With PBEsol, we obtain for the Si (111) surface (film thickness: 18.8 Å, termination: H) a nucleus-to-nucleus film thickness excluding hydrogen atoms of 16.41 angstrom and a d<sub>min</sub> (non-H atoms only) of 2.346 angstrom.
Calculations on the (001) surface of alpha-Sn (Fd-3m) (16.3 Å film, hydrogen-capped) with PBEsol yield a nucleus-to-nucleus film thickness excluding hydrogen atoms of 14.57 angstrom and a d<sub>min</sub> (non-H atoms only) of 2.808 angstrom.
Calculations on the SnSiGe<sub>2</sub> (11-20) surface (No. 156) (film thickness: 8.3 Å, termination: H) with PBE yield a nucleus-to-nucleus film thickness excluding hydrogen atoms of 6.488 angstrom and a d<sub>min</sub> (non-H atoms only) of 2.428 angstrom.
With r2SCAN, we obtain for the wurtzite SiGe (11-20) surface (film thickness: 5.9 Å, termination: H) a nucleus-to-nucleus film thickness excluding hydrogen atoms of 3.849 angstrom and a d<sub>min</sub> (non-H atoms only) of 2.384 angstrom.
With r2SCAN, we obtain for the GeSi<sub>3</sub> (010) surface (No. 26) (film thickness: 6.7 Å, termination: H) a nucleus-to-nucleus film thickness excluding hydrogen atoms of 4.373 angstrom and a d<sub>min</sub> (non-H atoms only) of 2.345 angstrom.
With r2SCAN, we obtain for the (110) surface of diamond-cubic Ge (Fd-3m) (6.1 Å film, hydrogen-capped) a nucleus-to-nucleus film thickness excluding hydrogen atoms of 3.926 angstrom and a d<sub>min</sub> (non-H atoms only) of 2.436 angstrom.
Calculations on the C (111) surface (No. 227) (film thickness: 14.4 Å, termination: H) with PBE yield a nucleus-to-nucleus film thickness excluding hydrogen atoms of 12.85 angstrom and a d<sub>min</sub> (non-H atoms only) of 1.538 angstrom.
With PBEsol, we obtain for the 2H-SiC (10-10) surface (No. 186) (film thickness: 13.3 Å, termination: H) a nucleus-to-nucleus film thickness excluding hydrogen atoms of 11.50 angstrom and a d<sub>min</sub> (non-H atoms only) of 1.873 angstrom.
Calculations on the GeSi<sub>5</sub> (11-20) surface (No. 156) (film thickness: 3.9 Å, termination: H) with PBE yield a nucleus-to-nucleus film thickness excluding hydrogen atoms of 1.961 angstrom and a d<sub>min</sub> (non-H atoms only) of 2.351 angstrom.
Calculations on the SnSi<sub>3</sub> (100) surface (No. 10) (film thickness: 5.7 Å, termination: H) with r2SCAN yield a nucleus-to-nucleus film thickness excluding hydrogen atoms of 4.883 angstrom and a d<sub>min</sub> (non-H atoms only) of 2.302 angstrom.
With r2SCAN, we obtain for the Ge<sub>2</sub>Si<sub>3</sub> (001) surface (No. 12) (film thickness: 10.7 Å, termination: H) a nucleus-to-nucleus film thickness excluding hydrogen atoms of 10.28 angstrom and a d<sub>min</sub> (non-H atoms only) of 2.346 angstrom.
With LDA, we obtain for the (100) surface of Si2GeSn (Pmma) (8.0 Å film, hydrogen-capped) a nucleus-to-nucleus film thickness excluding hydrogen atoms of 6.412 angstrom and a d<sub>min</sub> (non-H atoms only) of 2.338 angstrom.